Computed values

* Ni2Mn3O8 (space group C2/m): r2SCAN net magnetic moment 0.38 μB/atom
* NaTlRhMo₂O₃(PO₄)₃ (space group P1, No. 1): r2SCAN+U volume 13.2 Å³/atom
* Cu₂MgMn₃O₈ (space group P4₃32, No. 212): r2SCAN+U net magnetic moment 0.64 μB/atom; vs measured: CuMg0.5Mn1.5O4 (alloy, spinel, Fd-3m): saturation moment per atom 0.489 μB (4.2 K, treated at 900 C in O2, cooled very slowly)
* IrSbTe₄ (space group P2₁, No. 4): r2SCAN+rVV10 formation energy -0.17 eV/atom